Simulation summary

Within WC, LuTa2Ge2 in I4/mmm, no. 139 is found to have a density of states within about 0.2 eV of the Fermi level of 0.286 states/eV per atom.
Within PBEsol, Zr2Ru in P-3m1, no. 164 (using the Ta2Ru cell parameters) is found to have a density of states within about 0.2 eV of the Fermi level of 1.056 states/eV per atom.
IrRhAl4 in C2/m was studied in r²SCAN, where its density of states within about 0.2 eV of the Fermi level equals 0.197 states/eV per atom, its Drude plasma energy (mean over directions) equals 4.608 eV and its resistivity times mean free path, ρλ (mean over directions) equals 18.87 10⁻¹⁶ Ω m².
Ca2La4Pb2ON in I4/mmm (on the lattice of Ca2La4Sn2ON) was studied in LDA, where its density of states within about 0.2 eV of the Fermi level equals 0.683 states/eV per atom.
Pd2AuSn in Fm-3m, no. 225 was studied in r²SCAN, where its density of states within about 0.2 eV of the Fermi level equals 0.370 states/eV per atom and its mean Fermi velocity equals 9.906 10⁵ m/s.
Within LDA, HfMo2N in Cmmm, no. 65 is found to have a density of states within about 0.2 eV of the Fermi level of 0.777 states/eV per atom and a mean Fermi velocity of 3.615 10⁵ m/s.
YPd2Al in P63/mmc, no. 194 (under 9 GPa pressure) was studied in MN12-SX, where its density of states within about 0.2 eV of the Fermi level equals 0.431 states/eV per atom.
Within r²SCAN, Y6InSnC2 in Fm-3m, no. 225 (using the Y6SnGeC2 cell parameters) is found to have a density of states within about 0.2 eV of the Fermi level of 0.287 states/eV per atom.
Within HSE06, LiO8 in C2 (-2.4% biaxial strain in the (001) plane) (remark: doubtful: the k-mesh, or the interpolation on it, may be too coarse) is found to have a density of states within about 0.2 eV of the Fermi level of 0.182 states/eV per atom.
TaNi2Ga in Fm-3m, no. 225 was studied in r²SCAN, where its density of states within about 0.2 eV of the Fermi level equals 0.513 states/eV per atom and its mean Fermi velocity equals 3.910 10⁵ m/s.
YAu2Si2 in I4/mmm, no. 139 (using the YCu2Si2 cell parameters) was studied in BEEF-vdW, where its density of states within about 0.2 eV of the Fermi level equals 0.192 states/eV per atom.
Within SOGGA, CoCu2Sn2 in P-6m2, no. 187 is found to have a density of states within about 0.2 eV of the Fermi level of 0.377 states/eV per atom.
Within PBEsol, BaCuSn in P-6m2, no. 187 (using the BaAuSn cell parameters) (remark: doubtful: it relaxed to a cell whose proportions differ from the given one's by over 8%) is found to have a density of states within about 0.2 eV of the Fermi level of 0.561 states/eV per atom, a mean Fermi velocity of 4.254 10⁵ m/s, a Drude plasma energy (mean over directions) of 3.248 eV, a Drude plasma energy (in the basal plane) of 2.772 eV, a Drude plasma energy (along c) of 4.036 eV and a resistivity times mean free path, ρλ (mean over directions) of 24.80 10⁻¹⁶ Ω m².
Ta3NbRh4In2 in Amm2 (+1.6% biaxial strain in the (010) plane) was studied in r2SCAN+rVV10, where its density of states within about 0.2 eV of the Fermi level equals 0.684 states/eV per atom.
Within r²SCAN, Ba2MgIn3 in Cm (+1.5% biaxial strain in the (001) plane) is found to have a density of states within about 0.2 eV of the Fermi level of 0.492 states/eV per atom, an energy relative to the unstrained cell of 3.270 meV/atom and a mean in-plane stress, positive in tension of 1.002 GPa.
Pt3Cd2 in P-3m1, no. 164 was studied in PBEsol, where its density of states within about 0.2 eV of the Fermi level equals 0.581 states/eV per atom, its Drude plasma energy (mean over directions) equals 6.222 eV, its Drude plasma energy (in the basal plane) equals 6.537 eV, its Drude plasma energy (along c) equals 5.537 eV, its resistivity times mean free path, ρλ (mean over directions) equals 8.798 10⁻¹⁶ Ω m² and its resistivity times mean free path, ρλ (in the basal plane) equals 7.329 10⁻¹⁶ Ω m².